First-principles data

compound & symmetry & case & theory & energy relative to the P-43m ordering [meV per atom] \\
\hline
ZnHg$_{3}$S$_{4}$ & Amm2, #38 & Imm2 order & PET-OMat-S (machine-learned potential) & 10.58 \\